Calculated properties

pristine p(2×2)-reconstructed Ge(100) with buckled dimers, surface Ge atom (bonded to 3 Ge, and to Hf of the adsorbate; 0.4 Å below the adsorbate-free surface's top heavy atom) beside intact adsorbed HfCp(NMe2)3, areal coverage of 0.78 per square nanometer by r2SCAN+rVV10 (remark: partly dissociated, with a bond stretched by over 18%) → shortest Ge–Ge bond length 2.42 Å, length of the longest germanium–germanium bond 2.50 Å, germanium–hafnium bond distance to the adsorbate 2.92 Å